First-principles data

Σ11 (332)[1-10] symmetric tilt grain boundary in bcc W / r2SCAN + Landauer transport (remark: this method missed its lab check; may not be converged) / AR: 1.74 fΩ m² / average probability of electron reflection: 59.3 % / areal Landauer conductance: 0.3414 ×10¹⁵ S/m²
asymmetric 48.2° grain boundary (5 -7 1)/(-1 -1 1) (Σ15) in fcc Ir / LAK + Landauer transport (remark: the same calculation in r2SCAN missed its lab check) / AR: 0.634 fΩ m² / average probability that an electron coming from the (5 -7 1) grain is reflected: 56.5 % / average probability that an electron coming from the (-1 -1 1) grain is reflected: 53.3 % / areal Landauer conductance: 0.8666 ×10¹⁵ S/m²
junction of two C11b-phase MoSi2(110) electrodes with interfacial B at an areal density of 7.1 atoms nm⁻², bottom-up layer sequence, 0° between close-packed rows / r2SCAN + Landauer transport (remark: this method missed its lab check on sharp joins of pure metals; an idealized interface; sensitive to the cell, as the crystal has few channels; a lower structure may exist) / AR: 3.78 fΩ m² / average probability of electron reflection: 29.9 % / areal Landauer conductance: 0.07921 ×10¹⁵ S/m²
hcp Ru(0001) / hcp Ru(0001) interface with 7 O atoms per nm² inserted, bottom-up layer sequence, 0° between close-packed rows / LAK + Landauer transport (remark: the same calculation in r2SCAN missed its lab check on sharp joins of pure metals; an idealized interface; a lower structure may exist) / AR: 0.440 fΩ m² / average probability of electron reflection: 42.9 % / areal Landauer conductance: 0.9753 ×10¹⁵ S/m²
H-decorated C54 TiSi2(001)/C54 TiSi2(001) interface (6.8 H atoms nm⁻²), stack reads bottom to top, no relative rotation of close-packed rows, lattice constants a < b < c / r2SCAN + Landauer transport (remark: this method missed its lab check on sharp joins of pure metals; an idealized interface) / AR: 1.18 fΩ m² / average probability of electron reflection: 38.9 % / areal Landauer conductance: 0.3292 ×10¹⁵ S/m²
Σ13 (431)[-111] symmetric tilt grain boundary in CsCl-type NiAl / LAK + Landauer transport (remark: the same calculation in r2SCAN missed its lab check on pure metals' clean boundaries) / AR: 0.905 fΩ m² / average probability of electron reflection: 48.5 % / areal Landauer conductance: 0.5354 ×10¹⁵ S/m²
asymmetric 46.8° grain boundary (1 -12 8)/(14 -3 2) (Σ19) in fluorite CoSi2 / PBEsol + Landauer transport (remark: the same calculation in r2SCAN missed its lab check on pure metals' clean boundaries; a lower structure may exist; may depend on the cell's size; may not be converged) / AR: 1.81 fΩ m² / average probability of electron reflection: 59.3 % / areal Landauer conductance: 0.3275 ×10¹⁵ S/m²
Σ13 (510)[001] symmetric tilt grain boundary in C11b WSi2 / PBEsol + Landauer transport (remark: the same calculation in r2SCAN missed its lab check on pure metals' clean boundaries; sensitive to the cell, as the crystal has few channels) / AR: 7.59 fΩ m² / average probability of electron reflection: 50.7 % / areal Landauer conductance: 0.06685 ×10¹⁵ S/m²
Σ21 (541)[-111] symmetric tilt grain boundary in bcc Mo / PBEsol + Landauer transport (remark: the same calculation in r2SCAN missed its lab check) / AR: 0.695 fΩ m² / average probability of electron reflection: 45.8 % / areal Landauer conductance: 0.6594 ×10¹⁵ S/m²
CsCl-type RuAl(110) / C54 TiSi2(001) junction, lowermost crystal listed first, lattice-matched at 8:5 surface cells with up to 1.1% strain, close-packed rows rotated in plane by 24° from the preceding crystal's, axes a, b, c in order of increasing length / LAK + Landauer transport (remark: the same calculation in r2SCAN missed its lab check on sharp joins of pure metals; an idealized interface) / AR: 2.05 fΩ m² / ⟨R⟩ for electrons incident from the bottom RuAl: 78.1 % / averaged electron reflection probability from the overlying TiSi2 side: 43.8 % / areal Landauer conductance: 0.2970 ×10¹⁵ S/m²
the fcc Cu(001) / 7 C atoms per nm² / fcc Cu(001) junction, listed from the bottom up, close-packed rows parallel / r2SCAN + Landauer transport (remark: this method missed its lab check on sharp joins of pure metals; an idealized interface) / AR: 0.497 fΩ m² / average probability of electron reflection: 35.6 % / areal Landauer conductance: 0.7159 ×10¹⁵ S/m²
substitutional Al on the Ru site at the 52.2° Σ75 (3 -4 0)/(2 -11 10) asymmetric grain boundary in CsCl-type RuAl, 5.99 antisite defects per nm², lowest-energy structure found / PBEsol + Landauer transport (remark: the same calculation in r2SCAN missed its lab check on pure metals' clean boundaries; a lower structure may exist; may depend on the cell's size; may not be converged) / AR: 2.62 fΩ m² / average probability that an electron coming from the (3 -4 0) grain is reflected: 78.1 % / average probability that an electron coming from the (2 -11 10) grain is reflected: 78.2 % / areal Landauer conductance: 0.2982 ×10¹⁵ S/m²
the Σ29 (423)[11-2] symmetric tilt grain boundary in fcc Rh / PBEsol + Landauer transport (remark: the same calculation in r2SCAN missed its lab check) / AR: 0.401 fΩ m² / average probability of electron reflection: 47.5 % / areal Landauer conductance: 1.185 ×10¹⁵ S/m²
the C54 TiSi2(001) / 7.7 Cl atoms per nm² / bcc Mo(110) junction, listed from the bottom up, matched at 4:11 surface cells, strained by up to 2%, each crystal's close-packed rows turned from the last one's by 13°, with a the shortest axis and c the longest / r2SCAN + Landauer transport (remark: this method missed its lab check on sharp joins of pure metals; an idealized interface; a lower structure may exist) / AR: 3.42 fΩ m² / ⟨R⟩ for electrons incident from the bottom TiSi2: 60.8 % / mean electron reflection probability for incidence from the upper Mo: 81.9 % / areal Landauer conductance: 0.2087 ×10¹⁵ S/m²
bcc Mo(001) / Ni-terminated CsCl-type NiAl(001) junction, sequence from the lowest layer up, 4:5 near-coincidence of surface cells, strains within 0.8%, 27° rotation between one crystal's close-packed rows and the next's / r2SCAN + Landauer transport (remark: this method missed its lab check on sharp joins of pure metals; an idealized interface; it has moments that may be an artifact) / AR: 2.24 fΩ m² / mean electron reflection probability for incidence from the lower Mo: 74.1 % / averaged electron reflection probability from the overlying NiAl side: 68.1 % / areal Landauer conductance: 0.3178 ×10¹⁵ S/m²
Σ53 (6-41)[11-2] symmetric tilt grain boundary in bcc Ta / r2SCAN + Landauer transport (remark: this method missed its lab check; may depend on the cell's size) / AR: 1.11 fΩ m² / average probability of electron reflection: 65.8 % / areal Landauer conductance: 0.5903 ×10¹⁵ S/m²
Σ89 (850)[001] symmetric tilt grain boundary in fcc Al / PBEsol + Landauer transport (remark: the same calculation in r2SCAN missed its lab check) / AR: 0.363 fΩ m² / average probability of electron reflection: 34.9 % / areal Landauer conductance: 0.9614 ×10¹⁵ S/m²
the asymmetric 27.8° grain boundary (2 -8 7)/(-10 4 1) (Σ13) in L12 Al3Sc / LAK + Landauer transport (remark: the same calculation in r2SCAN missed its lab check on pure metals' clean boundaries) / AR: 1.81 fΩ m² / average probability that an electron coming from the (2 -8 7) grain is reflected: 50.4 % / average probability that an electron coming from the (-10 4 1) grain is reflected: 51.2 % / areal Landauer conductance: 0.2813 ×10¹⁵ S/m²
Σ27 (115)[1-10] symmetric tilt grain boundary in CsCl-type IrAl / r2SCAN + Landauer transport (remark: this method missed its lab check on pure metals' clean boundaries; may not be converged) / AR: 10.2 fΩ m² / average probability of electron reflection: 76.4 % / areal Landauer conductance: 0.07497 ×10¹⁵ S/m²